Simulation summary

| compound | symmetry | functional | E<sub>f</sub> [eV per atom] |
|---|---|---|---|
| orthorhombic GaZnPO | Pca2<sub>1</sub>, no. 29 | MACE-MPA-0 (machine-learned potential) | -0.9 |
| Cd2Zn2STe2Se | Pm | PET-MAD-S 1.6 (machine-learned potential) | -0.7 |